First-principles data

According to HISS, a MgZrN2(101) slab (I4_1/amd, No. 141) (film thickness 16.0 Å) has a theoretical minimum vertical band gap of 2.597 eV.

According to hybrid DFT (HSE06), ordered GeS0.5Te0.5 (Pmc2_1, No. 26) has a theoretical minimum vertical band gap of 1.127 eV and a harmonic mean of the directional hole effective masses of 0.890 m_e.

According to hybrid DFT (HSE06), Cs2PbCl6 (P-3m1, No. 164) has a theoretical minimum vertical band gap of 2.791 eV.

According to HISS, an ordered Si0.5Ge0.5(010) slab (P2_1/m, No. 11) (film thickness: 3.9 Å, termination: H) has a theoretical minimum vertical band gap of 3.137 eV.